According to HSE06@PBE, orthorhombic Si$_2$GeO$_6$ (space group No. 21) ((001) biaxial strain, ε = -2.4%) has a calculated band gap of 6.39 eV.
At the HSE06 level, cubic ordered Mg$_{0.75}$Cd$_{0.25}$O (space group No. 221) ((111) biaxial strain, ε = -0.5%) (remark: doubtful: the step to a band edge, which was taken from another method's bands, may not hold here) shows a calculated band gap of 2.65 eV.